| Compound | Symmetry | Functional | Result |
|---|---|---|---|
| β-Bi₂Ti₄O₁₁ | - | HSE06 | theoretical minimum direct band gap 3.99 eV |
| CdAlPS | I2₁2₁2₁ | r2SCANh | theoretical minimum direct band gap 2.78 eV; D_calc 3.74 g cm⁻³; decomposition energy ΔEd (compound minus competing phases) 22 meV atom⁻¹ |
| Li3LaBi2 | P-3m1 | HSE06 | theoretical minimum direct band gap 1.10 eV |
| In₂TiBr₆ | Fm3̄m | HSE06 | theoretical minimum direct band gap 2.31 eV |
| Cs₂CdCl₄ | Cmcm | GGA-PBE | theoretical minimum direct band gap 4.04 eV |
| MnBO3 | C2/c | r²SCAN | theoretical minimum direct band gap 1.02 eV |
| Rb₂AgAuI₆ | I4/mmm | HSE06 | theoretical minimum direct band gap 0.85 eV |
| Cu₄SiAs₂P₆ | P1̄ | r2SCANh | theoretical minimum direct band gap 1.81 eV; D_calc 4.62 g cm⁻³ |